According to r²SCAN, S at the Σ9 (221)[1-10] symmetric tilt grain boundary in fcc Rh (most stable interstitial site, one solute atom per 0.87 nm²) (remark: this method missed its lab check) has an E_seg relative to a substitutional site in bulk Rh (negative if bound) of -1.64 eV.